Task: estimate the r²SCAN result for the 11 O atoms (those within 4 Å of the defect) at interstitial H (charge -1; as H on metal; nearest metals In at 1.9 Å, In at 2.0 Å, Zn at 2.2 Å, Ga at 3.2 Å and Zn at 3.3 Å) in a-InGaZnO4 at a low density of 5.53 g/cm³ (remark: not checked against measurements; a learned potential made the glass; usually not the lowest form at this charge; without the cell's charged background, about 0.2 eV higher per unit of positive charge).
Answer: average defect-induced change in the initial-state O 1s binding energy of the same atoms -0.20 eV